Computed values

Crystal	Space group	Case	Method	Result
Ca3PtZn3	P-1	iron atom occupying a platinum lattice site (Fe_Pt), 1 in 4	hybrid DFT (HSE06)	density of states within about 0.4 eV of the Fermi level 0.501 states/eV per atom; spin polarisation near the Fermi level -0.99 %; net spin moment of the cell 2.491 μB; largest spin moment on one atom 2.955 μB
LaY4	R-3m	(0001) surface plane, 14.4 Å film	DFT-PBEsol	density of states within about 0.2 eV of the Fermi level 1.699 states/eV per atom
Ti3Cu2Al4	C2/m	-	r²SCAN+rVV10	volume 14.9 Å³ per atom
Zr2Al3	Fdd2	titanium atom occupying a zirconium lattice site (Ti_Zr), 1 in 12	r²SCAN+rVV10	density of states within about 0.4 eV of the Fermi level 0.533 states/eV per atom